{"formula": "model 2 of the a-SiO2/a-InGaZnO4 interface with a nearby O vacancy and added H", "case": "z = 3.4 Å into amorphous InGaZnO4, with z = 0 at interface 2", "xc": "HSE", "remark": "one site in one model; the passivant doesn't stay bonded at the defect; this method missed its lab check", "isotropic part of the 115In hyperfine tensor at the atom with the largest spin, charge state +2 [MHz]": 5440.8}
{"formula": "missing O atom near the interface of amorphous HfO2 with amorphous In3GaZn2O8", "case": "d = 2.8 Å from interface 2 into a-In3GaZn2O8, first shell 3 In / 1 Zn", "xc": "HSE", "remark": "one site in one model; this method missed its lab check", "isotropic part of the 115In hyperfine tensor at the atom with the largest spin, charge state +1 [MHz]": 2528.9}